ScCr₂B₄ [Immm] was studied in DFT (r2SCAN), where its ΔHf equals -0.56 eV per atom.